Computed values

- zirconium titanium tantalum nitride ZrTi$_2$TaN$_4$ (No. 10): r2SCAN Bader partial charge averaged over Zr sites 1.97 e, Bader partial charge averaged over Ti sites 1.80 e, Bader partial charge averaged over Ta sites 2.01 e, Bader partial charge averaged over N sites -1.89 e
- Ag$_2$AsTeS$_4$ (No. 1): r2SCAN+rVV10 Re ε$_r$ at 633 nm wavelength 7.4, imaginary permittivity ε″ at 633 nm 3.8
- potassium calcium molybdenum chloride KCaMoCl$_6$ (No. 163): r2SCAN+U+rVV10 electron DOS effective mass 16 m₀, effective density of states in the conduction band at 300 K 1.6e+21 cm⁻³, energy distance to the next-lowest conduction band with the same spin orientation 0.00 eV, E$_{CBM}$(opposite spin) − E$_{CBM}$ 0.39 eV, valence-band hole effective mass 5.8 m₀, hole DOS effective mass 9.1 m₀
- Sr$_2$Pt$_2$Al intermetallic (No. 43): r2SCAN Re ε$_r$ at 633 nm wavelength -5.9, imaginary permittivity ε″ at 633 nm 13
- C$_8$H$_8$BiCl$_3$N$_4$ (No. 2): r2SCAN+rVV10 N 2p electron count per atom (filled states) 3.6, N 2p-band center vs. VBM (occupied states) -4.56 eV, H 1s electron count per atom (filled states) 0.7, H 1s-band center vs. VBM (occupied states) -6.16 eV, Cl 3p electron count per atom (filled states) 5.5, Cl 3p-band center vs. VBM (occupied states) -1.45 eV
- CoPdO3 (R-3): r2SCAN+U electron DOS effective mass 7.9 m₀, effective density of states in the conduction band at 300 K 5.5e+20 cm⁻³, energy distance to the next-lowest conduction band with the same spin orientation 0.00 eV, valence-band hole effective mass 6.2 m₀, hole DOS effective mass 12 m₀, effective DOS N$_v$ (T = 300 K) 1e+21 cm⁻³
- nickel vanadium sulfide Ni$_3$VS$_4$ (No. 215): r2SCAN reflectivity for light of wavelength 450 nm 34 %, reflectivity for light of wavelength 550 nm 38 %, reflectivity for light of wavelength 633 nm 34 %, reflectivity for light of wavelength 650 nm 33 %
- Ta$_{11}$Al$_4$ intermetallic (No. 10): r2SCAN electronic density of states N(E$_F$) with SO coupling 0.67 per eV per atom, cohesive energy per atom with spin-orbit coupling (SOC) 6.69 eV/atom
- zirconium nickel silicide ZrNi$_2$Si$_2$ (No. 139): r2SCAN incompressibility 184 GPa
- silver niobium fluoride AgNbF$_6$ (No. 163): HSE06 calculated smallest direct gap 4.48 eV, calculated band gap in the presence of spin-orbit coupling 4.37 eV, calculated lowest direct bandgap including spin-orbit interaction 4.37 eV
- Ag$_2$ClF$_2$ (No. 70): HSE06 calculated energy band gap 0.90 eV
- strontium vanadium oxide SrV$_2$O$_6$ (No. 62): r2SCAN Bader volume averaged over Sr sites 16.1 Å³, Bader volume averaged over V sites 6.8 Å³, Bader volume averaged over O sites 13.8 Å³
- YFeIn intermetallic (No. 12): r2SCAN net spin moment 0.00 μB/atom
- KPN2 (I-42d): HSE06 calculated energy band gap 5.27 eV
- NaRaScSi$_2$O$_7$ (No. 11): r2SCAN with spin–orbit coupling VB spin splitting 0.00 meV, linear spin-splitting coefficient for holes 0.00 eV Å, CB spin splitting 0.00 meV, linear spin-splitting coefficient of the conduction band 0.00 eV Å
- lithium copper scandium oxide Li$_2$CuScO$_4$ (No. 119): r2SCAN shifted to the HSE06 gap refractive index n (λ → ∞) 3.14, ion-clamped dielectric constant 9.86, index of refraction n for 589 nm light 5.65, long-wavelength Δn 1.211, birefringence Δn at 589 nm 4.214, direct absorption edge (α = 1 μm⁻¹) 1.85 eV
- ikaite (CaCO$_3$·6H$_2$O): r2SCAN+rVV10 incompressibility 40 GPa
- Zr$_8$RhPd$_3$ intermetallic (No. 123): r2SCAN interband imaginary permittivity ε″ at 3 eV 13, interband imaginary permittivity ε″ at 5 eV 11
- rubidium strontium plutonium oxide Rb$_2$SrPu$_2$O$_7$ (No. 139): r2SCAN volume 17.4 Å3/atom
- thallium thulium tin bromide TlTmSnBr$_6$ (No. 149): r2SCAN+rVV10 VB1–VB2 splitting 0.82 eV
- SrNi$_2$RuGa$_4$ intermetallic (No. 166): r2SCAN main component V$_{zz}$ of the EFG tensor at Sr -0.18 ×10²¹ V/m², asymmetry parameter η of the Sr EFG tensor 0.00, magnitude of C$_Q$(Sr) 1.33 MHz, highest Sr NQR frequency 0.222 MHz, main component V$_{zz}$ of the EFG tensor at Ni -0.46 ×10²¹ V/m², asymmetry parameter η of the Ni EFG tensor 0.00
- NiCN$_2$ (No. 194): r2SCAN Ni 3d electron count per atom (filled states) 8.4, Ni 3d-band center vs. VBM (occupied states) -2.12 eV, C 2p electron count per atom (filled states) 1.9, C 2p-band center vs. VBM (occupied states) -6.08 eV, N 2p electron count per atom (filled states) 4.0, N 2p-band center vs. VBM (occupied states) -5.14 eV
- Na$_2$Ba$_2$SrAl$_4$F$_{20}$ (No. 14): r2SCAN formation enthalpy -3.91 eV/atom
- Ir5In2Sn5 (I4mm): r2SCAN (remark: metallic, and in good metals electrons carry most of the heat) Pugh's ratio B/G 2.41, longitudinal elastic wave velocity (v$_l$) 4.40 km s⁻¹, shear sound velocity 2.27 km s⁻¹, v$_m$ 2.55 km s⁻¹, T$_{Debye}$ 280 K, minimum phonon thermal conductivity 0.68 W/(m K)
- Ti2Co (Cmcm): r2SCAN Ti 3d electron count per atom (filled states) 3.0, Ti 3d-band center vs. E$_F$ (occupied states) -1.55 eV, Co 3d electron count per atom (filled states) 7.9, Co 3d-band center vs. E$_F$ (occupied states) -1.97 eV
- silver nickel scandium fluoride Ag$_2$NiScF$_7$ (No. 44): r2SCAN+U hole mass parallel to the c-axis 14 m₀, a-axis hole effective mass 17 m₀, hole effective mass along b 21 m₀
- Hf$_2$Ta$_2$Rh intermetallic (No. 139): r2SCAN bare intraband plasma frequency ħω_p 4.80 eV, minimum unscreened plasma energy over polarizations 2.93 eV, lowest plasmon energy ħω_pl 20.11 eV, localised surface plasmon Q factor (−ε$_1$/ε$_2$) for 633 nm light 0.12, solar absorptivity of the opaque material 37 %, VLT (10 nm film) 24 %
- Mg$_4$Pt$_7$Ga$_6$ intermetallic (No. 229): r2SCAN formation enthalpy -0.77 eV/atom
- strontium lead oxide Sr$_2$Pb$_7$O$_{16}$ (No. 148): r2SCAN Pb 6s electron count per atom (filled states) 1.0, Pb 6s-band center vs. VBM (occupied states) -6.78 eV, Pb 6p electron count per atom (filled states) 0.9, Pb 6p-band center vs. VBM (occupied states) -3.10 eV, O 2p electron count per atom (filled states) 4.9, O 2p-band center vs. VBM (occupied states) -1.74 eV
- potassium sodium ruthenium chloride KNaRuCl$_6$ (No. 163): r2SCAN+rVV10 electron effective mass 30.00 m₀
- Ba3In2Al (P21/c): r2SCAN ω$_p$ 1.14 eV, root-mean-square Fermi velocity 1.83 ×10⁵ m/s, figure of merit ρ$_{0λ}$ 74.4 ×10⁻¹⁶ Ω m², smallest intraband plasma frequency 1.05 eV, ω$_p$,max 1.28 eV, resistivity–mean free path product along the best axis 58.8 ×10⁻¹⁶ Ω m²
- SrMnAsF (No. 129): r2SCAN largest sphere-integrated spin magnetisation 3.93 μ_B